PBEsol predicts that VFe2Pd6 [Fmmm, orthorhombic] (ε_[001] = -1%, uniaxial) (remark: doubtful) has a maximum first-shell bond length around palladium of 2.828 Å and a mean transverse normal strain of 0.380 %.